crystal & space group & functional & calculated band gap in the presence of spin-orbit coupling [eV] \\
\hline
Mg$_{3}$Au$_{4}$Ga & P4/mmm, No. 123 & r2SCAN meta-GGA & 0.00 \\
NiRhPt & Cmcm & r2SCAN meta-GGA & 0.00 \\
Sc$_{8}$CTe$_{4}$Se$_{3}$ & R$\bar{3}$m, No. 166 & HSE06 hybrid DFT & 0.00 \\
YSbAs$_{2}$ & Pm, No. 6 & HSE06 hybrid DFT & 0.00 \\
LaCuBi2 & P4/nmm & r2SCAN+rVV10 & 0.00 \\
HfAuZn & P$\bar{6}$2m, No. 189 & r2SCAN meta-GGA & 0.00 \\
Ba$_{5}$Sr$_{2}$Ta$_{3}$O$_{15}$ & I4, No. 79 & r2SCAN meta-GGA & 0.00 \\
Ru$_{2}$InSn & P4/mmm, No. 123 & r2SCAN meta-GGA & 0.00 \\
Sc2NiIrGa4 & Amm2 & r2SCAN meta-GGA & 0.00 \\
Yb2Mn12P7 & P-6 & r2SCAN meta-GGA & 0.00 \\
BiIn$_{2}$CrS$_{6}$ & P2$_{1}$/m, No. 11 & r2SCAN+rVV10 & 0.00 \\
Rb$_{2}$Pa$_{2}$PuSe$_{6}$ & C2/m, No. 12 & r2SCAN+rVV10 & 0.00 \\